Calculated properties

tetragonal MgZn3Se4 (space group P-4m2) was studied in DFT (PBEsol), where its me* equals 0.11 m_0.

Within HSEsol, orthorhombic VWMo2Si8 (space group Pmmm) is found to have a volume per atom of 13 Å³ per atom.

tetragonal Nb3Ru4Cu (space group I4/mmm) was studied in hybrid DFT (HSE06), where its volume per atom equals 15 Å³ per atom.

Within MACE-MPA-0 (machine-learned potential), cadmium germanium diphosphide chalcopyrite ((110) biaxial strain, ε = -2%) is found to have a lowest optical-branch frequency at the BZ center (negative for an imaginary mode) of 54.41 1/cm.